First-principles data

formula  space group  system  theory  remark  result
Ca/O co-substituted wurtzite Al₀.₇₅Sc₀.₂₅N (4.17% of cation sites Ca, 4.17% of anion sites O)  -  stress-free, one Al₃₄Sc₁₂Ca₂N₄₆O₂ SQS, homogeneous ferroelectric reversal along the path through the layered-hexagonal nonpolar reference  r2SCAN+rVV10  this method missed its lab check; real films switch at far lower fields  E_c,int from the path's maximum slope, forward direction 16.4 MV/cm; E_c (intrinsic, max. path slope, backward) 15.9 MV/cm
CH3O adsorbed on Ir(211) precovered with 1.6 acac per nm²  -  1.82 nm² cell, acac: acetylacetonate  optB88-vdW//rev-vdW-DF2  the same calculation in rev-vdW-DF2 missed its lab check on clean surfaces; the layer has a lower arrangement that the search missed; the search may have missed a lower arrangement of the layer  formation energy relative to CH₄(g), H₂O(g) and H₂(g) 0.25 eV
amorphous SiO_x network with stoichiometry x = 1.5 (represented by Si₄₄O₆₆)  -  reaction Si-O + HCl → Si-Cl + H-O of one molecule with one Si-O bond, arithmetic mean across 2 typical bonds  PBE0-D3(BJ) on r2SCAN+rVV10 geometries  barely checked against measurements; the glass is a bond-switching model; probably about 0.2 eV too low, to judge by coupled cluster on molecules; at some sites the attacked bond doesn't fully break  transition-state energy relative to the gas-phase molecule and pristine glass 1.42 eV; activation energy E_a from the lowest-energy pre-reaction state at the bond 1.39 eV
diamond-cubic germanium  Fd3̄m, cubic  fluorine-aluminum pair (Fᵢ–Al_Ge), charge-state-specific ground-state geometry  DFT-HSE06  -  change in charged-state formation energy at E_F = VBM, q = -2, hydrostatic ΔV/V = -1.5% 75 meV; change in charged-state formation energy at E_F = VBM, q = -2, hydrostatic ΔV/V = +1.5% -75 meV; formation energy relative to the unstrained crystal at -2% biaxial strain in the (001) plane, most stable orientation, defect charge -2, Fermi energy at the valence band edge -73 meV; strain-induced shift in formation energy for the lowest-energy defect orientation, uniaxial stress along [110], -1% strain, q = -2, E_F = E_VBM -124 meV; strain-induced shift in formation energy for the lowest-energy defect orientation, uniaxial stress along [110], +1% strain, q = -2, E_F = E_VBM -140 meV
Si/C co-substituted wurtzite AlN (2.08% of cation sites Si, 2.08% of anion sites C)  -  stress-free, one Al₄₇SiCN₄₇ SQS, homogeneous ferroelectric reversal along the path through the layered-hexagonal nonpolar reference  r2SCAN+rVV10  not checked against measurements  energy barrier for polarization reversal 235.9 meV per formula unit; energy difference between the reversed and initial states at fixed dopant positions 0.0 meV per formula unit; switched charge density along c divided by two (P_s) 135.8 μC/cm2
reaction in which H₂O₂ in water oxidizes the germanium–silicon bond of the SiGe model cluster GeH₂(SiH₃)-SiH₃  -  extra explicit H2O: 2, etchant: 1 M, path: alternative to the lowest found, mechanism: one-step oxidation  LC-ωPBE-D3(BJ)/SMD//B3LYP-D4  this method missed its lab check; ωB97M-V's barriers for Ge and SiGe are far above those from measured etch rates  Gibbs energy of activation at 25 °C taken as the largest increase from the reactants or any preceding minimum 165.0 kJ/mol
dinickel silicide (Ni₂Si)  Pnma, orthorhombic  unsupported nanowire of diameter 0.81 nm with its axis along [010], made, periodic Ni₁₂Si₆ cell of 18 atoms, current parallel to the wire, at 300 K  DFT-r2SCAN  not checked against measurements; partly reconstructed from the ideal cut  ballistic electrical conductance for a chemical potential shift of -0.2 eV 4.49 G₀; ballistic electrical conductance for a chemical potential shift of -0.1 eV 4.26 G₀; ballistic electrical conductance for a chemical potential shift of +0.1 eV 4.53 G₀; ballistic electrical conductance for a chemical potential shift of +0.2 eV 4.09 G₀
bare β-Ga2O3(010)  -  etch step Cl2(g) → Cl (on 1 O) + Cl (on 2 Ga), with the surface's O-Ga formed (Cl2 breaking its Cl-Cl bond), 1.37 nm² cell  HSE06-D3(BJ)//r2SCAN+rVV10  the surface is metastable, as it has a lower form  calculated gap between the highest occupied and lowest unoccupied levels of the thin slab before reaction, including surface states 3.05 eV; slab HOMO energy vs. vacuum before the reaction step -7.21 eV; slab LUMO energy vs. vacuum before the reaction step -4.16 eV; calculated band gap of the thin slab at the transition state, including surface states 3.03 eV; calculated gap between the highest occupied and lowest unoccupied levels of the thin slab with adsorbed products, including surface states 3.03 eV
CH₃CH₂CHC/Rh(100)  -  -  rev-vdW-DF2  -  nearest-neighbour C_ads–Rh_surf distance 2.10 Å; d_max(C-C) within the adsorbate 1.53 Å
amorphous gallium zinc oxide with an atomic Ga:Zn ratio of 1:1  -  Ga atom (bonded to 4 O; 2.20 Å from the defect) at an O vacancy (charge +2; the missing O was bonded to 2 Ga and 1 Zn; nearest metals Ga at 2.0 Å, Ga at 2.1 Å, Zn at 2.1 Å, Ga at 2.2 Å and Ga at 3.2 Å)  LAK on r2SCAN geometries  such values missed their lab check; a learned potential made the glass; includes a lasting rearrangement of the glass  NQCC C_Q for Ga-71 -21.0 MHz
the aqueous cleavage of the Si-N bond of Si(OH)3-NHSiH3 (a cluster model of silicon nitride) by HF  -  2 further explicit waters, etchant at 1 mol/L, associative path  ωB97M-V/C-PCM//B3LYP-D4  this method missed its lab check  reactant-complex free energy at 25 °C, referenced to the free reactants 24.6 kJ/mol; relative Gibbs energy of TS1 (Si-F formation, 25 °C, separated reactants taken as zero) 59.2 kJ/mol; ΔG_IM relative to the sum of the isolated reactants (adduct intermediate, T = 25 °C) -10.5 kJ/mol; Gibbs free energy of TS2 (Si–N bond cleavage) relative to the separated reactants at 25 °C 6.1 kJ/mol; free energy of the product complex with respect to the isolated reactants at 25 °C -33.8 kJ/mol
initial complex of Ti(CH₃)Cl₃ with AlH(CH₃)₂ on the gas-phase ligand-exchange pathway to TiH(CH₃)Cl₂ + Al(CH₃)₂Cl  -  spin singlet  r2SCAN-D4//ωB97X-D3(BJ)  not checked against measurements  enthalpy at 298 K with respect to the infinitely separated reactants -56.7 kJ/mol
ZnF2(110) with one added ZnF2 unit  -  reaction Zn* + F* + HCOOH(g) → Zn(HCOO)* + HF(g) at the added Zn atom (originally bonded to 5 F), 1.65 nm² cell  rev-vdW-DF2//r2SCAN+rVV10  not checked against measurements  energy change on ligand uptake -0.58 eV
layered hexagonal GaN alloyed with Sr and Si (4.17% and 4.17% of the cation sublattice, respectively), flat layers imposed  -  stress-free, Ga₄₄Sr₂Si₂N₄₈ SQS supercell, one configuration  r2SCAN+rVV10  the same calculation in HSE06 missed its lab check  calculated band gap E_g (counting any defect levels) 1.8 eV
alpha-gallium nitride  -  vacancy-zinc pair (V_Ga–Zn_Ga), net magnetization 2 μB (q = -2), 1 μB (q = -3), metastable geometry for q = -3  HSE06 + one-dimensional multiphonon theory  the pair isn't bound at some charges; from an extrapolated curve; other routes probably dominate; such values missed their lab check badly, and real capture can be far faster  σ_p (direct multiphonon, 300 K, q = -3) 9.9e-24 cm²; σ_p (direct multiphonon, 150 K, q = -3) 2.8e-24 cm²; σ_p (direct multiphonon, 450 K, q = -3) 7.6e-23 cm²; hole capture coefficient C_p at 300 K by direct multiphonon capture, initial charge state -3 9.9e-17 cm³/s; thermal activation energy of σ_p near 300 K, hole capture by the defect in charge state -3 0.10 eV
rutile SnO2  P42/mnm  Mg on Sn's site, charge -1, 1 unpaired electron  DFT-r2SCAN  -  magnesium–oxygen distance for the 2 closest oxygen neighbors 2.06 Å; Mg–O distance (3rd to 6th nearest O atoms) 2.08 Å
gaseous P(NH2)2  -  name: diamidophosphorus  G0W0@ωB97X-D3(BJ)//ωB97X-D3(BJ)  not checked against measurements  binding energy of occupied level 13 counted down from the HOMO, degenerate levels counted once 27.9 eV
niobium phosphide (NbP)  I4₁md, tetragonal  substrate-free layer, 1.09 nm thick, parallel to the (112) plane, asymmetric slab of 10 atomic layers, ordered H adlayer of 3.4 atoms/nm² on the Nb-terminated top surface, T = 300 K, transport along [111̄]  PBEsol on rescaled r2SCAN geometries  not checked against measurements; functionals differ widely on its moments  ballistic electrical conductance per unit width with a rigid -0.2 eV shift of the Fermi level 1.95 G₀/nm; ballistic electrical conductance per unit width with a rigid -0.1 eV shift of the Fermi level 1.88 G₀/nm; ballistic electrical conductance per unit width with a rigid +0.1 eV shift of the Fermi level 3.10 G₀/nm; ballistic electrical conductance per unit width with a rigid +0.2 eV shift of the Fermi level 2.78 G₀/nm
zinc-blende InP  F-43m  Fe on In's site, neutral, 5 unpaired electrons  r2SCAN + T-matrix  not checked against measurements; leaves out scattering by the defect's spin or reorientation  frequency of the lowest phonon-scattering resonance, sharp or broad, determined from scattering phase shifts 2.4 THz
osmium (Os)  P6₃/mmc, hexagonal  Co_Os at the (0001) I2 stacking fault  RPBE on r2SCAN geometries  not checked against measurements; the reference site may not be converged; this method finds another magnetic state  E_seg at the site nearest the fault plane, negative for binding -0.117 eV
zinc-blende GaAs  F-43m  Sn on Ga's site next to interstitial H, charge +1, spin 1/2, about C3v symmetry, nucleus: As with 1 H at 1.56 Å, 3 Ga at 2.48 Å and 1 Sn at 2.95 Å, 2.95 Å from the atom with the most spin  PBEsol on HSE06 geometries  this charge is never the stable one  ⁷⁵As NQCC 60.7 MHz; site spin magnetisation (Voronoi-cell integration) 0.047 electrons
cubic Y2O3  Ia-3  As on Y's site, on the 8a site with 6 O neighbours at a mean 2.28 Å  DFT-r2SCAN  this charge state isn't settled  Bader charge of the As atom in charge state -4 -0.63 e
amorphous indium gallium oxide with an atomic In:Ga ratio of 2:1  -  In atom (bonded to 6 O at 2.10 to 2.35 Å), quenched sample no. 7, free of defects  HSE06 on r2SCAN geometries  such values missed their lab check, which had only other elements; a learned potential made the glass  ¹¹⁵In quadrupole coupling C_Q (eQV_zz/h) -237 MHz
amorphous multicomponent oxide with In, Ga and Zn cations in a mole ratio of 1:1:2  -  O atom (bonded to 1 In, 1 Ga and 1 Zn; 3.22 Å from the defect) at an O vacancy (charge +2; the missing O was bonded to 1 Ga and 3 Zn; nearest metals Zn at 2.2 Å, Zn at 2.3 Å, Zn at 2.3 Å, Ga at 2.7 Å and Zn at 3.2 Å)  HSE06 on r2SCAN geometries  such values missed their lab check; a learned potential made the glass  ¹⁷O quadrupole coupling constant (C_Q) 3.73 MHz